Computed values

| formula | system | method | remark | result |
|---|---|---|---|---|
| amorphous InGaZnO4 quenched at 270 K/ps | Ga atom (bonded to 4 O; 3.93 Å from the defect) at an O vacancy holding two H (charge 0; as two H on metals; the missing O was bonded to 1 In, 1 Ga and 2 Zn; nearest metals Ga at 1.8 Å, Zn at 2.0 Å, In at 2.2 Å, Zn at 2.3 Å and In at 3.6 Å) | HSE06 on r2SCAN geometries | such values missed their lab check; a learned potential made the glass | gallium-71 quadrupolar coupling C_Q -17.3 MHz |
| amorphous In-Ga-Zn oxide (In:Ga:Zn = 1:2:1) | Ga atom (bonded to 4 O; 3.68 Å from the defect) at an O vacancy holding one H (charge +1; as H on metal; the missing O was bonded to 3 In and 1 Ga; nearest metals In at 1.9 Å, In at 2.5 Å, In at 2.6 Å, Ga at 2.7 Å and Zn at 3.0 Å) | LAK on r2SCAN geometries | such values missed their lab check; a learned potential made the glass; includes a lasting rearrangement of the glass | gallium-71 quadrupolar coupling C_Q 17.5 MHz |
| amorphous InGaZnO_x (In/Ga/Zn molar ratio 1/4/1) | Ga atom (with a share of the trapped electrons; neighbours O at 1.87, 1.89 and 1.93 Å; nearest metal In at 2.60 Å; 3.46 Å from the defect) at interstitial H (charge -1; as a hydroxyl; nearest metals Ga at 2.4 Å, Ga at 2.4 Å, Ga at 2.5 Å, In at 2.7 Å and In at 2.9 Å) | HSE06 on r2SCAN geometries | such values missed their lab check; a learned potential made the glass; metals trap two of the electrons, and in HSE06 such forms are almost never as stable as charge +1; includes a lasting rearrangement of the glass | gallium-71 quadrupolar coupling C_Q 21.0 MHz; asymmetry ηQ of the quadrupole coupling tensor 0.51 |
| amorphous InGaZnO_x (In/Ga/Zn molar ratio 1/3/6) | Ga atom (bonded to 5 O; 3.16 Å from the defect) at interstitial H (charge -1; as a hydroxyl; nearest metals Ga at 2.4 Å, Zn at 2.5 Å, Zn at 2.6 Å, Zn at 2.7 Å and Ga at 2.9 Å) | HSE06 on r2SCAN geometries | such values missed their lab check; a learned potential made the glass; metals trap two of the electrons, and in HSE06 such forms are almost never as stable as charge +1; includes a lasting rearrangement of the glass | gallium-71 quadrupolar coupling C_Q 17.6 MHz |
| a-Ga-Zn-O (cation ratio Ga:Zn = 1:2) | Ga atom (bonded to 4 O; 2.05 Å from the defect) at an O vacancy (charge +2; the missing O was bonded to 2 Ga and 2 Zn; nearest metals Ga at 2.1 Å, Zn at 2.4 Å, Zn at 2.8 Å, Ga at 3.0 Å and Zn at 3.4 Å) | LAK on r2SCAN geometries | such values missed their lab check; a learned potential made the glass; includes a lasting rearrangement of the glass | gallium-71 quadrupolar coupling C_Q 15.8 MHz |
| amorphous InGaZnO_x (In/Ga/Zn molar ratio 1/3/2) | Ga atom (neighbours O at 1.80, 1.84, 1.86 and 1.87 Å; nearest metal Zn at 2.92 Å; 2.35 Å from the defect) at interstitial H (charge +1; as a hydroxyl; nearest metals Ga at 2.3 Å, Zn at 2.7 Å, In at 2.7 Å, Ga at 2.9 Å and In at 2.9 Å) | HSE06 on r2SCAN geometries | such values missed their lab check; a learned potential made the glass | gallium-71 quadrupolar coupling C_Q -17.7 MHz; asymmetry ηQ of the quadrupole coupling tensor 0.31 |
| amorphous InGaZnO_x (In/Ga/Zn molar ratio 2/2/1) | Ga atom (bonded to 4 O at 1.83 to 1.89 Å), quenched structure 1, no defects | LAK on r2SCAN geometries | such values missed their lab check; a learned potential made the glass | gallium-71 quadrupolar coupling C_Q -7.5 MHz |
| a-Ga-Zn-O (cation ratio Ga:Zn = 5:1) | Ga atom (bonded to 4 O; 3.69 Å from the defect) at an O vacancy holding two H (charge 0; as two H on metals; the missing O was bonded to 3 Ga; nearest metals Ga at 1.6 Å, Ga at 2.0 Å, Ga at 2.1 Å, Ga at 3.5 Å and Ga at 3.5 Å) | LAK on r2SCAN geometries | such values missed their lab check; a learned potential made the glass | gallium-71 quadrupolar coupling C_Q 27.5 MHz |